Crystal	Space group	System	Theory	Remark	Result	measured
CrTi₄Ge₃	No. 140	-	r²SCAN	-	enthalpy of formation -0.63 eV/atom	-
RuZnLaSrO₆	No. 4	(100) surface plane	r²SCAN	-	surface energy σ 1.21 J m⁻²	-
ordered Hg₀.₅Cd₀.₅O	No. 12	-	r²SCAN	-	enthalpy of formation -0.83 eV/atom	-
CuTi₅Sb₃	No. 193	-	r²SCAN	-	magnetization M 0.00 μB/atom	-
V3Fe3C	Fd-3m	-	r²SCAN	-	volume 11.4 Å3/atom	-
BiScS3	Pnma	-	r²SCAN	-	ε_∞ 8.11; lowest zone-center optical phonon frequency 30 cm-1; maximum zone-center phonon frequency with LO-TO splitting 364 cm-1; mean wavenumber of the polar vibrational modes 77 cm-1	-
warwickite-type MgFeO₄B	-	-	r²SCAN+U	without LO-TO splitting	highest optical phonon frequency at Γ 1416 cm-1	-
ZnAl5	P4/mmm	-	vdW-DF3-opt2	-	enthalpy of formation 0.01 eV/atom	-
orthorhombic TeF₆	-	-	r²SCAN+rVV10, harmonic	-	r2SCAN+vdW lowest vibrational wavenumber among modes doubling the primitive unit cell (negative values denote imaginary modes) 22.9 cm-1; r2SCAN maximum zone-center phonon frequency without the nonanalytic correction 749 cm-1; min ω_opt(Γ) (r2SCAN, < 0 if imaginary) 36 cm-1; r2SCAN phonon frequency averaged over all modes 333 cm-1; r2SCAN zero-point vibrational energy 61.9 meV/atom; first phonon bandgap edge ratio f_upper/f_lower from vdW-corrected r2SCAN (1 when no gap exists) 1.97	-
α-Ga₂O₃	-	-	Boltzmann equation in r²SCAN	-	off-diagonal share of κ_lat at 300 K with the r2SCAN meta-GGA 3.52 %; κ_L,max/κ_L,min at 300 K (r2SCAN, BTE) 1.20; lowest directional κ_L at 300 K (r2SCAN, phonon BTE) 14.18 W m⁻¹ K⁻¹; mean fractional phonon linewidth ⟨Γ/ω⟩ at T = 300 K from r²SCAN 2.0 %; mean κ_lat at T = 300 K obtained by solving the phonon Boltzmann equation with r2SCAN force constants 15.11 W m⁻¹ K⁻¹	Ga2O3 (β, C2/m): thermal conductivity = 21 W/(m K)
double perovskite YSr₂SbO₆	-	temperature: 300	Boltzmann equation in r²SCAN	-	mean phonon thermal conductivity at 300 K calculated with the r2SCAN functional 3.37 W m⁻¹ K⁻¹; lowest directional κ_L at 300 K (r2SCAN, phonon BTE) 3.24 W m⁻¹ K⁻¹; κ_L,max/κ_L,min at 300 K (r2SCAN, BTE) 1.10; average relative linewidth ⟨Γ/ω⟩ at 300 K from the r2SCAN phonon Boltzmann equation 2.50 %; wave-like tunneling fraction of the lattice thermal conductivity at 300 K from the Boltzmann transport equation with r2SCAN 12.00 %	-
Ti3ZnO	P4/mbm	-	PBEsol	-	volume 13.2 Å3/atom	-
Si₂BP	No. 122	-	r²SCANh	-	volume 15.1 Å3/atom	-
NbV2B4	Immm	-	r²SCAN	-	ρ_calc 6.19 g/cc; decomposition energy ΔE_d (compound minus competing phases) 13 meV/atom; cohesion energy 6.64 eV/atom; density of states at the Fermi level 0.37 per eV per atom	-
wolframite-type MnMoO4	P2/c	-	r²SCAN+U	-	ρ_calc 5.20 g/cc; decomposition energy ΔE_d (compound minus competing phases) -78 meV/atom	MnMoO4 (monoclinic, C2/m): density = 4.05 g/cm³ (298 K)
Mo₃GdBaKO₁₂	No. 9	-	HSE06, on the structure from r²SCAN+U, of the electrons alone, at long wavelengths	-	refractive index (RI) 1.842; double refraction 0.041	-